Calculated properties

* am-HfO2 with a surface OH concentration of 6.7 per nm², C atom (in C6H18N3Zr; bonded to 3 H and N; one of 6 alike) of the adsorbed product of the step O-H* + Zr(NMe2)4 → O-Zr(NMe2)3* + HNMe2, θ = 0.84 nm⁻²: r2SCAN+rVV10 (remark: one small patch, and a learned potential made the glass; the product may have lower forms) smallest bond length d(C–H) 1.09 Å, largest bond length d(C–H) 1.10 Å, carbon–nitrogen bond length 1.45 Å, height h above the top non-H atom of the adsorbate-free slab -0.3 Å